Compound  Space group  Case  Functional  Remark  Result
potassium aluminum gallium oxide (K₃AlGa₂O₆)  #12  -  DFT-r2SCAN  -  computed lowest direct bandgap 4.572 eV
Ga₃Al₃P₂Sb₄  #156  -  LAK  doubtful: it includes the strain energy of another functional's geometry  E_form -0.26 eV atom⁻¹
sodium indium gallium sulfide (Na₂InGaS₄)  #82  -  DFT-PBEsol  without LO-TO splitting  highest optical phonon frequency at Γ 352 1/cm
Pd-Ni-Cu compound PdNiCu₄  #123  -  r²SCAN+rVV10  -  E_form -0.01 eV atom⁻¹
La-Ag-Cd compound La₂AgCd₃  #187  at 1.5 GPa  WC  -  computed E_g 0.00 eV
yttrium scandium indium nitride (YSc₄InN₆)  #6  -  DFT-PBEsol  -  longitudinal wave velocity of the polycrystalline aggregate 8.329 km s⁻¹; transverse sound velocity v_t of the polycrystalline aggregate 4.995 km s⁻¹; Debye temperature from elastic wave velocities 720.2 K
yttrium scandium indium nitride (Y₂Sc₃In₂N₇)  #160  (0001) biaxial strain, ε = -4.5%  DFT-PBEsol  -  elastic strain energy 72.79 meV atom⁻¹; average in-plane normal stress (+ tensile, − compressive) -22.28 GPa
La₄SeO₃  #221  -  WC  -  density of states within about 0.4 eV of the Fermi energy 0.515 states/eV per atom; ΔE_mix vs. Fm-3m LaSe and Fm-3m LaO 374.7 meV atom⁻¹
Cs2H2SSe  Pm  -  SevenNet-l3i5 (machine-learned potential)  doubtful: it relaxed to a cell whose proportions differ from the given one's by over 8%  lowest optical phonon frequency at Γ (imaginary shown as negative) 25.22 1/cm
rhombohedral KNbO₃  -  -  r²SCANh  -  computed E_g 3.33 eV
BaSrSc2Se6  Cm  -  DFT-PBEsol  doubtful  electron band mass 1.05 m_0
lanthanum gallium silicide (La₂GaSi₃)  #25  -  rev-vdW-DF2  -  density of states within about 0.2 eV of the Fermi energy 0.601 states/eV per atom